Relaxed structures from a DFT study of these cases:
- PCl3 adsorbed on Ge(100)-(2×1), with one H on each dimer atom
- the reaction Ge-H* + PCl3 → Ge-Cl* + PHCl2 on Ge(100)-(2×1), with one H on each dimer atom
- the reaction PCl3 → PCl2* + Cl* on Ge(100)-(2×1), with one H on each dimer atom

They can include metastable forms and reference structures, such as a clean host or a free molecule. Learned potentials proposed many of the starting structures, and made any amorphous part.

A slab (Cl3Ge56H24P), relaxed in r2SCAN+rVV10 with the first 32 atoms held:
84
Lattice="11.3135 0 0 0 11.3135 0 0 0 27.5" pbc="T T F"
H 3.677 0.849 6.007
H 9.331 0.846 6
H 4.808 1.98 6.007
H 10.467 1.982 6
H 0.846 3.674 6
H 6.505 3.677 6.007
H 1.982 4.811 6
H 7.637 4.808 6.007
H 3.674 6.503 6
H 9.334 6.505 6.007
H 4.811 7.639 6
H 10.465 7.637 6.007
H 0.849 9.334 6.007
H 6.503 9.331 6
H 1.98 10.465 6.007
H 7.639 10.467 6
Ge 2.828 0 6.937
Ge 8.485 0 6.937
Ge 0 2.828 6.937
Ge 5.657 2.828 6.937
Ge 2.828 5.657 6.937
Ge 8.485 5.657 6.937
Ge 0 8.485 6.937
Ge 5.657 8.485 6.937
Ge 1.414 1.414 8.352
Ge 7.071 1.414 8.352
Ge 4.243 4.243 8.352
Ge 9.899 4.243 8.352
Ge 1.414 7.071 8.352
Ge 7.071 7.071 8.352
Ge 4.243 9.899 8.352
Ge 9.899 9.899 8.352
Ge 0.001 0.014 9.753
Ge 8.478 2.817 9.757
Ge 2.804 2.853 9.762
Ge 0.029 5.628 9.762
Ge 5.642 5.656 9.753
Ge 2.839 8.492 9.757
Ge 8.462 8.509 9.751
Ge 5.683 11.288 9.766
Ge 4.242 1.415 11.093
Ge 7.029 4.211 11.14
Ge 9.897 7.073 11.067
Ge 1.445 9.941 11.141
Ge 9.897 1.413 11.185
Ge 4.244 7.074 11.184
Ge 1.421 4.236 11.269
Ge 7.078 9.892 11.26
Ge 8.478 5.657 12.427
Ge 11.312 8.493 12.429
Ge 2.882 0.052 12.548
Ge 5.604 2.774 12.548
Ge 8.539 0.003 12.668
Ge 11.273 2.794 12.67
Ge 2.863 5.698 12.669
Ge 5.653 8.431 12.668
Ge 7.072 1.458 14.006
Ge 9.816 4.327 13.959
Ge 7.157 6.978 13.994
Ge 1.33 7.155 13.959
Ge 9.992 9.813 13.995
Ge 4.197 9.898 14.006
Ge 1.418 1.332 14.052
Ge 4.325 4.24 14.051
H 1.341 4.313 14.852
Ge 2.411 3.248 15.223
Ge 10.786 6.185 15.226
Ge 9.019 7.951 15.244
Ge 7.998 3.356 15.265
Ge 6.229 5.126 15.303
Ge 2.3 8.972 15.266
Ge 0.531 10.741 15.304
Ge 5.775 11.195 15.346
H 6.683 10.286 16.192
P 4.424 1.244 16.66
H 8.45 3.004 16.687
H 5.864 5.519 16.741
H 11.171 5.801 16.661
H 8.636 8.334 16.682
H 2.653 8.521 16.688
H 0.138 11.104 16.742
Cl 2.203 3.46 17.396
Cl 5.802 2.116 17.925
Cl 3.519 11.185 17.907
